Ru2PtCo2Mn3 (space group Fmm2, orthorhombic) by PBEsol+DMFT (remark: not the ground state) -> largest lasting moment of a d shell in the paramagnet 2.109 μB, largest instantaneous moment of a d shell 2.836 μB
Co7Ir5 (space group P3m1, trigonal) by PBEsol+DMFT (remark: not the ground state) -> largest lasting moment of a d shell in the paramagnet 0.888 μB, largest instantaneous moment of a d shell 1.655 μB, mass enhancement of the quasiparticles 2.018
Sn3Ni4CoY2 (space group P-4m2, tetragonal) by PBEsol+DMFT -> largest lasting moment of a d shell in the paramagnet 1.420 μB, largest instantaneous moment of a d shell 1.786 μB, mass enhancement of the quasiparticles 3.282
NiRh (space group I41/amd, tetragonal) by PBEsol+DMFT -> largest lasting moment of a d shell in the paramagnet 0.203 μB, largest instantaneous moment of a d shell 1.277 μB, mass enhancement of the quasiparticles 1.567
Ti6W5Al (space group Immm), +1.5% uniaxial strain along [100] by PBEsol+DMFT -> largest lasting moment of a d shell in the paramagnet 0.112 μB, largest instantaneous moment of a d shell 1.601 μB, mass enhancement of the quasiparticles 1.069
V3HfO6 (space group R-3, rhombohedral) by PBEsol+DMFT -> largest lasting moment of a d shell in the paramagnet 0.000 μB, largest instantaneous moment of a d shell 1.628 μB
Al5NiMn4 (space group P4/mmm, tetragonal), +2% biaxial strain in (100), no Poisson relaxation by PBEsol+DMFT -> largest lasting moment of a d shell in the paramagnet 2.733 μB, largest instantaneous moment of a d shell 3.090 μB
L10 AlTi by PBEsol+DMFT -> largest lasting moment of a d shell in the paramagnet 0.302 μB, largest instantaneous moment of a d shell 1.661 μB, mass enhancement of the quasiparticles 1.299